{"compound": "Rh₃Ni₄", "system": "film with its surfaces parallel to the (001) planes, slab thickness ca. 12 Å, Miller indices {100} in the underlying cubic lattice, Ir substitution at the outermost Rh positions", "method": "HSE06 hybrid DFT", "calculated energy gap [eV]": 0.0}
{"compound": "InAl2B2As5", "space_group": "Cm", "method": "SevenNet-0+D3(BJ) (machine-learned potential)", "bulk modulus B_0 [GPa]": 78}
{"compound": "ZnAl₂SeTe₃", "space_group": "P1", "method": "DFT (PBEsol)", "unit-cell parameter a [Å]": 5.870, "b-axis length [Å]": 5.873, "c-axis length [Å]": 7.070, "ρ_calc [g/cm³]": 4.856, "mean nearest-neighbour distance [Å]": 2.522, "Al–neighbour distance averaged over the 4 closest atoms [Å]": 2.580}
{"compound": "Hf2Mn3Fe", "space_group": "P63/mmc", "system": "(10-10) surface, 4.2 Å film", "method": "vdW-DF2", "DOS near E_F (about ±0.2 eV) [states/eV per atom]": 0.885, "near-E_F spin polarization [%]": -9.51, "maximum site-projected spin moment [μB]": 3.805}
{"compound": "Fe2Nb2O7", "space_group": "C2/m", "system": "(010) surface, 4.0 Å film", "method": "HSEsol", "remark": "doubtful: this k-mesh is coarse for a metal", "electron affinity χ [eV]": 3.6}
{"compound": "Na5Cl4Br", "space_group": "C2/m", "system": "(010) surface, 6.0 Å film", "method": "HSE06 hybrid DFT", "calculated energy gap [eV]": 5.0}
{"compound": "Hf₂TaSe₆", "space_group": "C2/m", "method": "r²SCAN-L", "remark": "doubtful: it includes the strain energy of another functional's geometry", "E_f [eV atom⁻¹]": -1.2}
{"compound": "Ni₁₀As₂TeSe₃", "space_group": "Amm2", "method": "r²SCAN+D3(BJ)", "Se–neighbour distance averaged over the 4 closest atoms [Å]": 2.315}
{"compound": "MgZn₂WN₄", "space_group": "I4̄2m", "method": "DFT (PBEsol)", "remark": "doubtful", "direction-averaged hole mass m_h (harmonic mean) [m0]": 0.881}
{"compound": "Y₄FeZn₃", "space_group": "P4/mmm", "system": "neutral Zn_Fe center, 32 atoms/cell", "method": "DFT (PBEsol)", "remark": "doubtful", "total spin moment per cell [μB]": 2.167}
{"compound": "ordered HfAl₀.₅Ga₂.₅", "space_group": "Cmmm", "method": "BEEF-vdW", "DOS near E_F (about ±0.4 eV) [states/eV per atom]": 0.321, "enthalpy of mixing ΔH_mix from the I4/mmm end members HfGa₃ and HfAl₃ [meV/atom]": 24.32}
{"compound": "ordered Sr₀.₅Ca₀.₅Si₂", "space_group": "I4̄m2", "system": "(100) facet, 4.3 Å thick", "method": "HSE03+SOC", "vacuum work function [eV]": 3.2}
{"compound": "Y₃Se₂", "space_group": "R3̄m", "system": "(112̄0) facet, 7.8 Å thick", "method": "r2SCAN meta-GGA", "calculated energy gap [eV]": 0.0}
{"compound": "Cd₂ZnS₂Se", "space_group": "R3", "system": "neutral V_S center (next to 2 Cd and 2 Zn), 48-site supercell, all Δμ = 0 relative to the elemental phases", "method": "r²SCAN+rVV10+SOC", "remark": "doubtful: it includes the strain energy of another functional's geometry", "E_f [eV]": 3.2}
{"compound": "ordered Si₀.₅Ge₀.₅", "space_group": "Amm2", "system": "neutral Geᵢ center, 32-atom simulation cell, +1.5% equibiaxial strain parallel to (101̄0)", "method": "MN12-SX", "calculated maximum bandgap in the neighbourhood of the Fermi energy [eV]": 0.218, "calculated HOMO-LUMO energy gap ΔE_HL [eV]": 0.218, "measured": "Si0.5Ge0.5 (alloy, amorphous): optical gap 1.45 eV (film, hydrogenated a-Si,Ge:H, about 50 at.% Ge, glow discharge, Tauc plot)"}
{"compound": "Y₂HfGa₂", "space_group": "P4/mbm", "method": "HSE06 hybrid DFT", "calculated energy gap [eV]": 0.0}
{"compound": "Zr5TiZn4", "space_group": "P4/mmm", "system": "neutral Zn vacancy (site 1 of 2), 40-atom cell, from the pure elements", "method": "vdW-DF3-opt1", "remark": "doubtful: it includes the strain energy of another functional's geometry", "E_f [eV]": 1.8}
{"compound": "MgSb₂P₂O₁₀", "space_group": "P1", "system": "Ge_P center (site 1 of 2), on 1 of 6 sublattice sites", "method": "DFT (PBEsol)", "substitutional energy [eV]": 3.2}
{"compound": "TaMoSi", "system": "film with its surfaces parallel to the (010) planes, ~12 Å slab cut parallel to the {100} planes of the tetragonal parent structure", "method": "DFT (PBEsol)", "vacuum work function [eV]": 4.0}
{"compound": "GaAl₂As₃", "space_group": "Cmc2₁", "system": "(010) facet, 10.4 Å thick", "method": "DFT-LDA", "valence band maximum below the vacuum level [eV]": 5.4}
{"compound": "ZrTiPd₂Cu₂In₂", "space_group": "P4̄m2", "system": "Ge_In center (14-fold site), on 1 of 8 sublattice sites", "method": "PET-OMat-S (machine-learned potential)", "substitutional energy [eV]": 0.1}
{"compound": "CaNiO₃", "space_group": "R3̄c", "system": "(112̄0) facet, 10.6 Å thick", "method": "r²SCAN+rVV10", "remark": "doubtful: it includes the strain energy of another functional's geometry", "surface energy per unit area [J m-2]": 1.4}
{"compound": "CaCu₄Zn₂", "space_group": "I4/mmm", "system": "(101) facet, 11.7 Å thick", "method": "HSE06 hybrid DFT", "remark": "doubtful", "DOS near E_F (about ±0.2 eV) [states/eV per atom]": 0.241}
{"compound": "SO₃", "space_group": "P2₁/c", "system": "H_O center (site 1 of 3), on 1 of 24 sublattice sites", "method": "r²SCAN+D3(BJ)", "unit-cell parameter a [Å]": 6.284, "b-axis length [Å]": 4.072, "c-axis length [Å]": 8.871, "average distance from the dopant site to its 2 nearest neighbors [Å]": 1.801, "relative change in volume per atom [%]": 2.703}
{"compound": "TaWO₄", "space_group": "Cm", "system": "two-dimensional (2D) nanosheet, 1 layer thick", "method": "HSE06+D3(BJ)", "DOS near E_F (about ±0.2 eV) [states/eV per atom]": 0.136}
{"compound": "ordered Hf₀.₅Zr₀.₅W₂", "space_group": "F4̄3m", "method": "HSE12s", "V/N [Å³/atom]": 18}
{"compound": "Ti₆Pt₇Al₁₆", "space_group": "Fm3̄m", "system": "Si_Al center (13-fold site), on 1 of 16 sublattice sites", "method": "PET-OMat-S (machine-learned potential)", "substitutional energy [eV]": 1.1}
{"compound": "hcp Ni", "space_group": "P6₃/mmc", "system": "(101̄1) facet, 3.7 Å thick", "method": "vdW-DF2", "surface energy per unit area [J m-2]": 1.9, "measured": "Ni (Fm-3m): mean surface energy 2.28 J/m² (solid-vapor surface)"}
{"compound": "Bi3Te2S", "space_group": "P-3m1", "system": "Li substituting for Bi (next to 6 Te), 1 in 18", "method": "PET-OMat-S (machine-learned potential)", "remark": "doubtful: it includes the strain energy of another functional's geometry", "substitutional energy [eV]": -0.7}
{"compound": "BaPdIn", "space_group": "C2/m", "system": "(010) surface, 4.7 Å film", "method": "DFT-LDA", "DOS near E_F (about ±0.2 eV) [states/eV per atom]": 0.553}
{"compound": "B20 RuGe", "space_group": "P213", "system": "Ti substituting for Ru, 1 in 16", "method": "DFT-LDA", "calculated HOMO-LUMO energy gap ΔE_HL [eV]": 0.000}
{"compound": "tetragonal Gd₂Mo₃O₁₂", "system": "Ta_Mo center (site 1 of 2), on 1 of 6 sublattice sites", "method": "DFT (PBEsol)", "substitutional energy [eV]": 0.4}